a free-standing (001) film of 6 cation layers cut from polar orthorhombic (Pca21) Hf0.5Zr0.5O2 (polar axis c, Hf and Zr in alternate planes, with 1 × (O replaced by NH) on each face per 26 Å² cell, faces named by its polarization as cut) was studied in r²SCAN on r²SCAN+rVV10 geometries (remark: not checked against measurements; the film left that phase as it relaxed, and what it became depends on the search; rough, as the bare film leaves this phase), where its energy change from the bare film (per O replaced by NH, taking up NH3 and giving off H2O, negative if favorable) equals 1.165 eV.